DFT results

HSE06 on r2SCAN+rVV10 geometries gives a vacuum-separated HfO2 (100) slab containing 6 cation layers and constructed from the monoclinic structure (space group P21/c) (adsorbate density 2 HF/27 Å² on each face) (remark: not checked against measurements; sensitive to the arrangement of H; the k-mesh can miss a band edge) an electron affinity (from the bulk band edge, mean of both faces) of 3.13 eV. r2SCAN+rVV10 gives a freestanding (100)-oriented Hf0.5Zr0.5O2 thin film 6 cation layers thick, cut from the ferroelectric orthorhombic Pca2_1 phase (P_s along c, interleaved Hf and Zr atomic layers, nothing adsorbed) (remark: not checked against measurements; the k-mesh can miss a band edge) an electron affinity (from the bulk band edge, polarization's positive face) of 3.30 eV and an electron affinity (from the bulk band edge, polarization's negative face) of 3.50 eV. r2SCAN+rVV10 predicts that a vacuum-separated ZrO2 (111) slab containing 5 cation layers and constructed from the monoclinic structure (space group P21/c) (-1.5% equibiaxial strain, adsorbate-free) (remark: not checked against measurements; the k-mesh can miss a band edge) has an electron affinity (from the bulk band edge, mean of both faces) of 3.07 eV.